DFT results

gaseous Ti(MeCp)H3⁻, doublet, anion of: trihydrido(methylcyclopentadienyl)titanium; ωB97X-D3(BJ); Hirshfeld charge q(Ti): 0.07 e; q<sub>Hirshfeld</sub>(MeCp): -0.35 e; lowest net charge from Hirshfeld population analysis on any single-atom H ligand of the central Ti: -0.26 e; most positive Hirshfeld partial charge on a single terminal H at the Ti centre: -0.23 e; unpaired spin population on titanium from Hirshfeld analysis: 0.90; Hirshfeld-partitioned spin population of the methylcyclopentadienide ligand: 0.08